{"compound": "delta′-Ti2N", "space_group": "I41/amd", "method": "r²SCAN", "average DOS within approximately ±0.4 eV of the Fermi level [states/eV per atom]": 0.454}
{"compound": "trigonal VNbCSn", "space_group": "P-3m1", "system": "neutral H interstitial, supercell size: 32 atoms", "method": "r²SCAN", "average DOS within approximately ±0.4 eV of the Fermi level [states/eV per atom]": 0.573}
{"compound": "monoclinic SrMg11Ni", "space_group": "C2/m", "method": "HSE12", "average DOS within approximately ±0.4 eV of the Fermi level [states/eV per atom]": 0.427}
{"compound": "rhombohedral Zr4Co7Ge3Si3", "space_group": "R3m", "system": "neutral Zr vacancy (13-fold site), supercell size: 34 atoms", "method": "r²SCAN+rVV10", "remark": "doubtful: the average over energy may be far from the value at the Fermi level itself, and can even change the other way", "average DOS within approximately ±0.4 eV of the Fermi level [states/eV per atom]": 0.471}
{"compound": "Ba2Pd3AgIn4", "space_group": "C222", "system": "Pb substituting for In (site 2 of 3), 1 in 12", "method": "BEEF-vdW", "average DOS within approximately ±0.4 eV of the Fermi level [states/eV per atom]": 0.593}
{"compound": "trigonal Ti3TaC2As2", "space_group": "P3m1", "method": "LDA", "average DOS within approximately ±0.4 eV of the Fermi level [states/eV per atom]": 0.471}
{"compound": "tetragonal MnAgZn", "space_group": "P4/nmm", "system": "neutral Zn vacancy, supercell size: 24 atoms", "method": "HISS", "average DOS within approximately ±0.4 eV of the Fermi level [states/eV per atom]": 0.275, "spin polarization around the Fermi energy [%]": -23.95, "M_tot per cell [μB]": 30.23, "largest single-site spin moment (m_max) [μB]": 3.917}
{"compound": "trigonal HfTaS2Se2", "space_group": "P3m1", "system": "Cl atom occupying a S lattice site (next to 3 Hf), site fraction 1/8", "method": "r²SCAN", "average DOS within approximately ±0.4 eV of the Fermi level [states/eV per atom]": 0.408}
{"compound": "trigonal VW2TaS8", "space_group": "P3m1", "method": "MS-B86bl", "average DOS within approximately ±0.4 eV of the Fermi level [states/eV per atom]": 0.243, "spin polarization around the Fermi energy [%]": -14.09, "largest single-site spin moment (m_max) [μB]": 1.057}
{"compound": "trigonal Ti2W", "space_group": "P-3m1", "system": "Ta atom occupying a Ti lattice site, site fraction 1/36", "method": "GGA-PBEsol", "average DOS within approximately ±0.4 eV of the Fermi level [states/eV per atom]": 1.355}
{"compound": "trigonal Sc3MnAl3Si2", "space_group": "P31m", "method": "HSE", "remark": "not the ground state", "average DOS within approximately ±0.4 eV of the Fermi level [states/eV per atom]": 0.407, "spin polarization around the Fermi energy [%]": -16.12, "largest single-site spin moment (m_max) [μB]": 3.550}
{"compound": "cubic UNi4Sn", "space_group": "F-43m", "system": "Zn atom occupying a Sn lattice site, site fraction 1/4", "method": "GGA-PBEsol", "average DOS within approximately ±0.4 eV of the Fermi level [states/eV per atom]": 1.532, "spin polarization around the Fermi energy [%]": 35.37, "M_tot per cell [μB]": 2.413, "largest single-site spin moment (m_max) [μB]": 0.704}
{"compound": "tetragonal ZrNbGe2Sb2", "space_group": "P4mm", "system": "neutral C interstitial, supercell size: 24 atoms", "method": "AM05", "average DOS within approximately ±0.4 eV of the Fermi level [states/eV per atom]": 0.338}
{"compound": "tetragonal MgIn2Bi", "space_group": "P4/mmm", "system": "Tl atom occupying an In lattice site, site fraction 1/16", "method": "HSE", "average DOS within approximately ±0.4 eV of the Fermi level [states/eV per atom]": 0.379}
{"compound": "La3CoGa3Ge2", "space_group": "P31m", "method": "GGA-PBEsol", "average DOS within approximately ±0.4 eV of the Fermi level [states/eV per atom]": 0.506, "largest single-site spin moment (m_max) [μB]": 0.000}
{"compound": "tetragonal CdBi2", "space_group": "I4_122", "system": "In atom occupying a Cd lattice site, site fraction 1/8", "method": "GGA-PBEsol", "average DOS within approximately ±0.4 eV of the Fermi level [states/eV per atom]": 0.219}